bare W(110) versus 4H-SiC(0001), with one H on each top Si atom, initial uptake of tetrakis(dimethylamido)hafnium after the inhibitor aniline (100 Pa; a full layer wherever it stays), precursor at 10 Pa by transition-state theory on r2SCAN+rVV10 (no better than guessing on published processes) (remark: this method missed its lab check on sticking probabilities; first steps on ideal surfaces, not a film's selectivity; this approach missed its lab check on selectivity; uptake on H-terminated SiC is rough; uptake on W(110) is rough) -> log10 of the uptake rate on W(110) over that on H-terminated SiC (150 °C) 10.7, log10 of the uptake rate on W(110) over that on H-terminated SiC (250 °C) 8.4, log10 of the uptake rate on W(110) over that on H-terminated SiC (350 °C) 6.8